DFT results

| compound | symmetry | case | measured | method | theoretical band gap [eV] |
|---|---|---|---|---|---|
| CuLi2Sb | No. 225 | - | - | vdW-DF-cx | 0.0 |
| AgScSTe | No. 25 | - | - | r²SCANh | 0.7 |
| Hf3Sr2BaO9 | No. 164 | - | - | AM05 | 3.6 |
| Zr2NbHfS8 | No. 21 | - | - | GFN1-xTB (tight binding) | 0.0 |
| MgCdSn2O4 | Pm | at 12 GPa | - | LDA | 0.3 |
| In5PAs4 | No. 8 | (001) plane strained biaxially by -4.5%, remaining dimensions unchanged | - | AM05 | 0.2 |
| Sn2GeSi | No. 160 | external pressure of 1.5 GPa | - | r²SCAN | 0.3 |
| D023 zirconium trialuminide | No. 139 | external pressure of 5 GPa | ZrAl3 (tetragonal, I4/mmm) at ambient pressure: band gap 0 eV (a metal, no gap) | LDA | 0.0 |